DFT results

At the r²SCAN level, C1 Sb1 Ti1 Zr1 (P$\bar{6}$m2) shows a Sb 5s-band center vs. E$_{F}$ (occupied states) of -9.95 eV, a Sb 5p orbital occupancy per atom of 3.5 and a Sb 5p-band center vs. E$_{F}$ (occupied states) of -3.56 eV.
According to r2SCAN+rVV10, C$_{4}$H$_{8}$Cl$_{2}$O$_{2}$Sn (P2$_{1}$/c) has a B/G ratio of 2.22, a longitudinal acoustic velocity of 2.98 km s⁻¹, a transverse sound velocity of 1.58 km s⁻¹, a mean sound speed of 1.77 km s⁻¹, a Debye temp. of 230 K and a glass limit of κ$_{lat}$ of 0.66 W/mK.